{"formula": "clean (-111)-oriented monoclinic ZrO2 surface", "case": "surface Zr atom (bonded to 6 O, and to O of the adsorbate; 1.1 Å below the adsorbate-free surface's top heavy atom) beside intact adsorbed N2O, surface coverage 0.75 nm⁻²", "xc": "r2SCAN+rVV10", "shortest Zr–O bond [Å]": 2.04, "maximum bond distance r_max(Zr–O) [Å]": 2.27, "d(Zr–O_ads) [Å]": 2.54}